Computed values

Within r²SCAN, a nanosheet of CdSeMoO6 (+1.5% in-plane biaxial strain) (remark: doubtful) is found to have a conduction-band effective mass of 3.13 m_e.

Within PBEsol+D3, CuAu-ordered Al0.5In0.5As (under uniaxial strain of -0.8% in the [110] direction) is found to have a conduction-band effective mass of 0.06 m_e.